LAK on r2SCAN geometries gives an O atom (bonded to 2 In, 1 Ga and 1 Zn; 3.88 Å from the defect) at an O vacancy holding one H (charge -1; as H on metal; the missing O was bonded to 1 In, 1 Ga and 1 Zn; nearest metals In at 1.6 Å, Ga at 1.7 Å, Zn at 2.5 Å, Zn at 2.7 Å and Ga at 3.7 Å) in amorphous InGaZnO4 (a-InGaZnO4) (remark: such values missed their lab check; a learned potential made the glass; metals trap two of the electrons, and in HSE06 such forms are almost never as stable as charge +1) a C_Q(¹⁷O) of -3.22 MHz.